{"formula": "Co3La2(110)", "sg": "No. 64", "case": "8.5-Å-thick slab", "xc": "r2SCAN meta-GGA", "magnetization M [μB/atom]": 0.43}